Computed values

- Cu2Ga2Y [I4/mmm]: N12 density of electronic states g(E) within roughly 0.2 eV on either side of the Fermi level 0.459 states/eV per atom
- Pt2S3Se3Ta [P3m1], -1.6% [1-100] uniaxial strain: r2SCAN+rVV10 density of electronic states g(E) within roughly 0.2 eV on either side of the Fermi level 0.234 states/eV per atom
- Ti3RuCN3 [Pmm2]: LAK density of electronic states g(E) within roughly 0.2 eV on either side of the Fermi level 0.260 states/eV per atom
- CeTaSbO [P4/nmm]: r²SCAN (remark: doubtful: the cell isn't fully relaxed) density of electronic states g(E) within roughly 0.2 eV on either side of the Fermi level 1.013 states/eV per atom, spin polarization near EF 93.41 %, maximum site-projected spin moment 0.740 Bohr magnetons